With ωB97X-D3(BJ), we obtain for gaseous GaMe2(hmds)⁻ (doublet, anion of: (bis(trimethylsilyl)amido)dimethylgallium) a distance between the central Ga atom and a coordinating C atom of 2.033 Å, a Ga–N interatomic distance of 2.006 Å, a C–Ga–C angle of 115 degrees, a smallest C–Ga–N bond angle of 107 degrees and a maximum C-Ga-N angle of 109 degrees.